Simulation summary

solid Hf2(C8H14NO2)2(OiPr)6 (C8H14NO2 has SMILES COCCN=C(C)C=C(C)[O-]), molecular crystal, space group P-1, 1 formula unit per primitive cell, hypothetical packing copied from the Zr analogue | rev-vdW-DF2 | average Hf–O bond length 2.072 Å | average Hf–N bond length 2.306 Å | mean bridged hafnium–hafnium distance 3.557 Å | shortest intermolecular d(C···H) 2.69 Å | min. intermol. H-H dist. 2.22 Å | shortest intermolecular d(O···H) 2.61 Å